Calculated properties

According to DFT-r2SCAN, Ba2BiCu3O6 in P4/mmm has a calculated E_gap of 0.0 eV.
According to DFT-HSE06, Mg(BF4)2 in C2/m has a calculated E_gap of 10.8 eV.
According to DFT-HSE06, NiHfF6 in Fm-3m has a calculated E_gap of 6.7 eV.
At the DFT-HSE06 level, Ba3Pt2ScO9 in P-3m1 shows a calculated E_gap of 0.0 eV.